Simulation summary

Task: estimate the ωB97X-D3(BJ) result for the oxidative addition Ru(CH2CHCHCH2)(CO)2(g) + Si2H6(g) → Ru(CH2CHCHCH2)(SiH3)2(CO)2(g) (remark: the bond is only partly broken in the product).
Answer: q_Hirshfeld(Ru) in the product 0.24 e